Simulation summary

compound; method; remark; energy of Co in the substitutional position above its ground-state configuration there [eV]; energy of the Co–vacancy complex on Nb sites above the most stable Co configuration there [eV]; excess energy of interstitial or interstitialcy Co over the most favorable Co state there [eV]
grain boundary diffusion of Co in bcc Nb along the Σ5(210)[001] symmetric tilt boundary; DFT (PBEsol); the same calculation in r2SCAN missed its lab check; 0.20; 0.85; 0.00